rev-vdW-DF2//r2SCAN+rVV10 predicts that the reaction O-H* + O-Sb(NMe2)2* → (O)2Sb(NMe2)* + HNMe2 (later ligand exchange; following O-H* + Sb(NMe2)3 → O-Sb(NMe2)2* + HNMe2; the grafted Sb is bonded to one O of the surface) on amorphous SiO2 with 4.1 OH per nm² (1.45 nm² cell) (remark: not checked against measurements; may be largely strain; one patch of a glass that a learned potential made) has a net reaction energy to the desorbed, separated products of 0.70 eV, a pre-desorption reaction energy (to adsorbed products) of -0.03 eV and an E_des of the gaseous product of 0.73 eV.
rev-vdW-DF2//r2SCAN+rVV10 predicts that the clean Pd(111) surface after uptake of 11.4 Br atoms/nm² (0.79 nm² slab cell) (remark: a rebuilt layer, which a real surface needn't reach; its electronic state is in doubt; r2SCAN+rVV10 missed its lab check on level shifts; r2SCAN+rVV10's magnetism here may be an artefact) has an electronic work function of 5.66 eV and a shift in work function (ΔΦ) caused by the surface modification of 0.16 eV.
LAK on r2SCAN geometries gives an O atom (bonded to 4 Zn; 3.75 Å from the defect) at interstitial H (charge -1; as a hydroxyl; nearest metals Zn at 2.4 Å, In at 2.8 Å, In at 2.9 Å, In at 3.0 Å and In at 3.1 Å) in amorphous In-Zn oxide (In:Zn = 2:1) (remark: such values missed their lab check; a learned potential made the glass; metals trap two of the electrons, and in HSE06 such forms are almost never as stable as charge +1; the sign means little, as η is near 1) a ¹⁷O C_Q of 1.41 MHz.
HSE06 on r2SCAN geometries gives an O atom (bonded to 1 In and 3 Zn; 3.20 Å from the defect) at an O vacancy holding two H (charge 0; as two H on metals; the missing O was bonded to 4 In; nearest metals In at 2.2 Å, In at 2.3 Å, In at 2.4 Å, In at 2.8 Å and Zn at 3.0 Å) in non-crystalline In–Ga–Zn oxide with [In]:[Ga]:[Zn] = 2:1:3 (remark: such values missed their lab check; a learned potential made the glass) a ¹⁷O C_Q of 1.36 MHz.
LAK on r2SCAN geometries gives an O atom (bonded to 2 In, 1 Ga and 1 Zn; 4.00 Å from the defect) at interstitial H (charge -1; as a hydroxyl; nearest metals Ga at 2.4 Å, Ga at 2.7 Å, Ga at 2.7 Å, Zn at 2.7 Å and Zn at 2.7 Å) in amorphous In-Ga-Zn oxide (In:Ga:Zn = 1:3:2) (remark: such values missed their lab check; a learned potential made the glass; metals trap two of the electrons, and in HSE06 such forms are almost never as stable as charge +1; includes a lasting rearrangement of the glass) a ¹⁷O C_Q of -2.77 MHz.
ωB97M-V//ωB97X-D3(BJ) predicts that the reactant complex of the gas-phase ligand exchange Ti(N(CH3)2)2Cl2 + Zn(C2H5)2 → Ti(N(CH3)2)2(C2H5)Cl + Zn(C2H5)Cl (2S+1 = 1) (remark: not checked against measurements) has a 298 K enthalpy referenced to the isolated reactants of -32.9 kJ mol⁻¹.
r2SCAN meta-GGA gives an O atom (bonded to 1 Ga and 3 Zn; 3.95 Å from the defect) at interstitial H (charge +1; as a hydroxyl; nearest metals Zn at 2.2 Å, Ga at 2.5 Å, Zn at 2.5 Å, Zn at 2.9 Å and Ga at 3.0 Å) in a-Ga-Zn-O (cation ratio Ga:Zn = 1:2) (remark: not checked against measurements; a learned potential made the glass; without the cell's charged background, about 0.2 eV higher per unit of positive charge; with the core hole its sign may differ) an initial-state O 1s binding energy relative to the average for oxygen in the defect-free film of 0.71 eV and a defect-induced initial-state shift in the O 1s binding energy of the same atom of 0.03 eV.
PBEsol on HSE06 geometries gives W on Hf's site next to a vacancy of Hf in HfZrO4 (space group Pc) (polar orthorhombic phase, Hf and Zr in alternate (001) planes, charge -3, spin 1/2, about C1 symmetry, nucleus: Zr with 7 O at 2.04 to 2.27 Å, 3.49 Å from the atom with the most spin) a ∫(ρ↑ − ρ↓) dV over the atom's Voronoi cell of 0.008 electrons.
r2SCAN-D4/SMD//B3LYP-D4 predicts that aqueous cleavage of the Hf-O bond in Hf(OH)3-OY(OH)2(H2O) (cluster model of doped or mixed HfO2) by HF2⁻ (with 3 extra explicit water molecules and 1 M etchant, route where the new group first attaches to the metal) (remark: this method missed its lab check; the metal has fewer neighbors than in many solids, so may react far more easily than its film; the metal may hold too few waters; ωB97M-V's barriers on metals are below measured ones; forms with a further bridge, which can be much lower, were left out) has a Gibbs free energy of activation ΔG‡ at 25 °C for the greatest climb from the reactants or any previously reached minimum of 64.5 kJ mol⁻¹ and a log₁₀(k_TST/s⁻¹) per bond (25 °C, [etchant] = 1 M) of 1.5.
HSE06 ΔSCF on r2SCAN+rVV10 geometries gives a surface Ti atom (bonded to 6 O; 1.5 Å below the adsorbate-free surface's top heavy atom) beside intact adsorbed trisilylamine on hydroxylated anatase TiO2(001), with 4.7 terminal OH per nm² (coverage 0.78 per nm²) (remark: its lab check passed, but had no case like this; the real surface's full reconstruction is left out; its calibration, in a metal, may not carry over; less sure, as electrons probably drifted into a level that the hole pulls down; less sure for a transition metal in a compound) a binding energy Eb of the titanium 2p3/2 level with respect to the vacuum level of the surface without adsorbates (calibrated to one measured line) of 463.61 eV.
PBEsol ΔSCF on r2SCAN+rVV10 geometries gives a Si atom (bonded to 3 C and Cl) of intact adsorbed SiMe3Cl on bare (010)-oriented β-Ga2O3 surface (areal coverage of 0.73 per square nanometer) (remark: its lab check passed, but had no case like this; the surface is metastable, as it has a lower form; at best metastable, as a reacted form is lower) a binding energy Eb of the silicon 2p3/2 level with respect to the vacuum level of the surface without adsorbates (calibrated to one measured line) of 107.59 eV.
HSE06 hybrid DFT gives P on Si's site with added H near the interface of SiO2 on Si0.75Ge0.25(001) strained to Si (3.5 Å into the Si0.75Ge0.25 from interface 1) (remark: one site in one model; not checked against measurements) an Eb(H) at constant q = +1 (vs. free H atom, Eb > 0 means bound) of 0.83 eV.
B3LYP-D4/C-PCM gives the first transition state in the aqueous cleavage of the Si-O bond of Si(CF3)(OH)2-OSiH3 (a cluster model of a low-k film or a silane's monolayer) by water (helped by H3PO4) (3 further explicit waters, etchant at 1 mol/L, associative path; at this point: Si-O forms) a Si-O bond distance (bond to the leaving group) of 1.622 Å, an imaginary frequency magnitude of 74 cm-1, a silicon–oxygen separation along the forming bond of 2.235 Å and a ∠(incoming group···central atom–leaving group) of 84 deg.
r2SCAN molecular dynamics predicts that the recoil ejection of ZrF from the surface of fluorinated monoclinic ZrO2(001) with 7.5 bridging F per nm² (E_kick = 12.28 eV away from the surface along its normal, on ZrF as a whole incl. bridging ligands, single run, 4 Zr-O, 1 Zr-F and 1 F-Zr anchoring bonds, Zr 1.14 Å below the topmost atom, 1.07 nm² cell, 0 K, fragment tracked as kicked atoms with attached ligands, dissociated ones removed) (remark: may be off, as the trajectory didn't conserve energy well) has a normal kinetic energy of the departing fragment at 13.1 fs of 9.82 eV, a normal kinetic energy of the departing fragment at 24.33 fs of 7.57 eV, a normal kinetic energy of the departing fragment at 39.8 fs of 5.42 eV, a normal kinetic energy of the departing fragment at 56.89 fs of 3.79 eV, a normal kinetic energy of the departing fragment at 79.88 fs of 1.71 eV and a normal kinetic energy of the departing fragment at 111.5 fs of 1.41 eV.
TASK predicts that interstitial H near the interface of SiO2 on relaxed Si0.5Ge0.5(001) (0.3 Å into the Si0.5Ge0.5 from interface 1, 2 Si neighbours at charge +1, 1 Si at charge -1) (remark: one site in one model; a metastable level in HSE06; the same calculation in HSE06 missed its lab check) has an Et − Ev (+1/0), Si0.5Ge0.5 of 0.59 eV and an Et − Ev (0/-1), Si0.5Ge0.5 of 0.15 eV.
RPBE-D3(0) on r2SCAN+rVV10 geometries predicts that one Se atom on free-standing graphene with an O-substituted divacancy (4 rim atoms replaced) (remark: barely checked against measurements) has a binding energy at the most stable site (relative to the free atom, positive if bound) of 1.21 eV.